crystal & space group & system & theory & result & expt. \\
\hline
C12H12S4 & P21/c & at 3 GPa & TASK & theoretical minimum vertical band gap 1.565 eV & - \\
Ca2MoO5 & I4mm & - & GW (G₀W₀@HSE06) & theoretical minimum vertical band gap 5.451 eV & - \\
Al$_{2}$SnSi$_{3}$O$_{11}$ & P1 & - & rev-vdW-DF2 & theoretical minimum vertical band gap 2.197 eV & - \\
Xe & Fm-3m & - & r2SCAN+D3(BJ)-ATM+SOC & theoretical minimum vertical band gap 6.511 eV & Xe (solid, Fm-3m): band gap 9.28 eV (exciton absorption spectrum) \\
CH$_{2}$ClI & Pna2$_{1}$ & at 2 GPa & DD-RSH-CAM & theoretical minimum vertical band gap 5.359 eV & - \\
Ba3ZnP2O & P4/mmm & at 3 GPa & GW (G₀W₀@r2SCAN) & theoretical minimum vertical band gap 1.211 eV & - \\
Ga$_{3}$Al$_{4}$P$_{6}$As & R3m & +3.6% biaxial strain in the (0001) plane, other dimensions held & GW (G₀W₀@r2SCAN) & theoretical minimum vertical band gap 2.159 eV & - \\
lithium tantalate & Pnma & at 3 GPa & hybrid DFT (HSE06) & theoretical minimum vertical band gap 4.349 eV; directional harmonic mean hole mass ⟨1/m$_{h}$*⟩⁻¹ 2.547 m₀ & LiTaO3 (R3c) at ambient pressure: smallest direct gap 4.9 eV (298 K) \\
C$_{2}$H$_{6}$Hg$_{2}$O$_{6}$S$_{2}$ & C2/c & at 6 GPa & HSE06+D3 & theoretical minimum vertical band gap 4.228 eV & - \\
C14H24Si2 & C2/m & - & GW (G₀W₀@r2SCAN) & theoretical minimum vertical band gap 7.535 eV & - \\
Au$_{3}$PTe$_{2}$S$_{2}$ & Pc & - & hybrid DFT (HSE06) & theoretical minimum vertical band gap 1.135 eV & - \\
Au$_{2}$MoO$_{4}$ & Fd-3m & - & hybrid DFT (HSE06) & theoretical minimum vertical band gap 1.976 eV & - \\